Computed values

Sc2IrPt3Si4 (P-4m2, #115), 193Ir Mössbauer parameters by r²SCAN → QS(Ir) -1.32 mm/s, principal EFG component Vzz at the Ir site -8.58 ×10²¹ V/m², iridium electric field gradient (EFG) asymmetry parameter 0.00
BaIr3Si7 (R-3c, #167), 193Ir Mössbauer parameters by r²SCAN → QS(Ir) 1.08 mm/s, principal EFG component Vzz at the Ir site 6.53 ×10²¹ V/m², iridium electric field gradient (EFG) asymmetry parameter 0.66
Y4AuS3 (Cmmm, #65), 197Au Mössbauer parameters by r²SCAN → QS(Au) 2.62 mm/s, principal EFG component Vzz at the Au site 23.6 ×10²¹ V/m², gold electric field gradient (EFG) asymmetry parameter 0.54
Ag6AuF12 (P-1, #2), 197Au Mössbauer parameters by r²SCAN → QS(Au) -3.67 mm/s, principal EFG component Vzz at the Au site -34.6 ×10²¹ V/m², gold electric field gradient (EFG) asymmetry parameter 0.08
AuSn2 (Pnnm, #58), 197Au Mössbauer parameters by r²SCAN → QS(Au) 1.67 mm/s, principal EFG component Vzz at the Au site 14.8 ×10²¹ V/m², gold electric field gradient (EFG) asymmetry parameter 0.61
Ti6IrAl (Amm2, #38), 193Ir Mössbauer parameters by r²SCAN → QS(Ir) -1.35 mm/s, principal EFG component Vzz at the Ir site -8.73 ×10²¹ V/m², iridium electric field gradient (EFG) asymmetry parameter 0.10
K2AuAsI6 (R3, #146), 197Au Mössbauer parameters by r²SCAN+rVV10 → QS(Au) 4.75 mm/s, principal EFG component Vzz at the Au site 44.8 ×10²¹ V/m², gold electric field gradient (EFG) asymmetry parameter 0.00
Ba6IrPdAg2 (R3, #146), 193Ir Mössbauer parameters by r²SCAN → QS(Ir) -0.16 mm/s, principal EFG component Vzz at the Ir site -1.04 ×10²¹ V/m², iridium electric field gradient (EFG) asymmetry parameter 0.00
Ba2AuGa3Sn4 (P-4m2), 197Au Mössbauer spectrum by r²SCAN → QS(Au) -0.70 mm/s, principal EFG component Vzz at the Au site -6.62 ×10²¹ V/m², gold electric field gradient (EFG) asymmetry parameter 0.00
LaZrAu2Ga2 (P-6m2, #187), 197Au Mössbauer parameters by r²SCAN → QS(Au) 3.00 mm/s, principal EFG component Vzz at the Au site 28.3 ×10²¹ V/m², gold electric field gradient (EFG) asymmetry parameter 0.00
AgAu2O4 (I41/a, #88), 197Au Mössbauer parameters by r²SCAN → QS(Au) 1.22 mm/s, principal EFG component Vzz at the Au site 11.1 ×10²¹ V/m², gold electric field gradient (EFG) asymmetry parameter 0.46
Pd3CuAu (C2/c, #15), 197Au Mössbauer parameters by r²SCAN → QS(Au) -0.57 mm/s, principal EFG component Vzz at the Au site -5.25 ×10²¹ V/m², gold electric field gradient (EFG) asymmetry parameter 0.34
V6AuAl5 (Immm, #71), 197Au Mössbauer parameters by r²SCAN → QS(Au) 2.42 mm/s, principal EFG component Vzz at the Au site 20.3 ×10²¹ V/m², gold electric field gradient (EFG) asymmetry parameter 0.89
Y2Co2IrB6 (Cmmm, #65), 193Ir Mössbauer parameters by r²SCAN → QS(Ir) -4.56 mm/s, principal EFG component Vzz at the Ir site -27.9 ×10²¹ V/m², iridium electric field gradient (EFG) asymmetry parameter 0.61
Rb4AuHBr2 (P2/m, #10), 197Au Mössbauer parameters by r²SCAN+rVV10 → QS(Au) 0.22 mm/s, principal EFG component Vzz at the Au site 1.95 ×10²¹ V/m², gold electric field gradient (EFG) asymmetry parameter 0.63
Y6Ag5Au (Cmmm, #65), 197Au Mössbauer parameters by r²SCAN → QS(Au) 0.12 mm/s